noncentrosymmetric orthorhombic Pca2₁ polymorph of HfO2, single-domain (001) epitaxial film at +2% in-plane biaxial strain, 1 ∥ long axis, 3 ∥ polarization defined relative to the fluorite phase / PBEsol (remark: not checked against measurements) / stiffness matrix element C44: 87 GPa / stiffness matrix element C55: 75 GPa / stiffness matrix element C66: 112 GPa